At the DFT-r2SCAN level, W at the Σ9 (114)[1-10] symmetric tilt grain boundary in bcc Mo (substituting on the most compressed Mo site, one solute atom per 0.84 nm²) (remark: this method missed its lab check) shows a segregation energy from a substitutional site in bulk Mo (negative if bound) of 0.06 eV.